We ran r²SCAN on KYTe4 [P4/nbm, no. 125] and found that its stiffness matrix element C33 is 35.27 GPa, its stiffness matrix element C44 is 11.91 GPa, its VRH Poisson's ratio is 0.240, its polycrystalline longitudinal elastic wave velocity vl is 3.201 km s⁻¹, its speed of sound (shear waves, polycrystal) is 1.871 km s⁻¹ and its Debye temperature ΘD from the average sound velocity is 189.8 K.
When Cu at the Mg position (CuMg) in Mg4Rh7As6 [Im-3m, no. 229] (1/8 substitution) is calculated with HSE, the ΔE_sub is 1.50 eV.
When a two-dimensional crystal of Pt2S3Se [P2_1/m, no. 11] (thickness 1 layer) is calculated with HSE06+D3, the nearest-neighbor distance averaged over all atoms is 2.389 Å, the vertical distance between the top and bottom atoms is 2.904 Å, the unit-cell edge length a is 3.549 Å and the cell parameter along the b axis is 12.29 Å.
We ran r²SCAN on Br at the Se position (BrSe) in Pd3Se2 [R3, no. 146] (1/14 substitution) and found that its density of states within about 0.4 eV of the Fermi energy is 0.402 states/eV per atom.
We ran DFT-LDA on a neutral missing As atom (VAs) (next to 2 B and 2 Ga) in Ga3BN2As2 [Cm, no. 8] (32-atom host supercell) and found that its density of states within about 0.4 eV of the Fermi energy is 0.136 states/eV per atom.
When neutral Rh on the Pd site (RhPd) (next to 6 Pd and 6 Rh) in Rh2Pd7 [P-31m, no. 162] (supercell of 27 atoms, under palladium-rich conditions) is calculated with GGA-PBEsol, the ΔEf is -0.13 eV.
When a (110) slab of Ca4PdIn [C2/c, no. 15] (14.5-Å-thick slab) is calculated with r²SCAN+rVV10, the computed VBM–CBM gap is 0.00 eV.
We ran HSE on a (110) slab of BaSr3Cu2 [C2/m, no. 12] (12.5-Å-thick slab) (remark: doubtful: it includes the strain energy of another functional's geometry) and found that its specific surface energy is 0.50 J/m².
When Pb2In3GaO8 [R-3m, no. 166] is calculated with HSE, the computed VBM–CBM gap is 2.45 eV.
We ran r²SCAN on Mo3PbO8 [Immm, no. 71] and found that its average distance from Mo to its 6 nearest neighbors is 2.018 Å.
We ran r²SCAN on W at the Ta position (WTa) in SrTa3O6 [R3m, no. 160] (1/15 substitution) and found that its density of states within about 0.4 eV of the Fermi energy is 0.368 states/eV per atom.
We ran r²SCAN on a neutral missing As atom (VAs) (site 2 of 2) in Al4NAs3 [C2, no. 5] (48-atom supercell, elemental reference states) (remark: doubtful: it includes the strain energy of another functional's geometry) and found that its ΔEf is 1.73 eV.